DFT results

optB88-vdW on rev-vdW-DF2 geometries run on pristine (0001) facet of Ru, ordered monolayer of the carboxylic acid C12H25NO2 (R-COOH → RCOO* + ½ H2, R = 11-aminoundecyl), 4.54 molecules per square nanometre, with 2 in the computational cell (remark: not checked against measurements) finished: reaction energy per molecule (from the uncoated surface and the gas, negative if favourable) = -2.74 eV